G0W0 from r²SCAN, before the exciton gives tetragonal Al$_2$TeO$_6$ in P4$_2$/mnm a calculated band gap by G0W0, before the exciton of 5.29 eV.
G0W0 from r²SCAN, before the exciton gives trigonal In$_2$TeO$_6$ in P321 a calculated band gap by G0W0, before the exciton of 3.70 eV.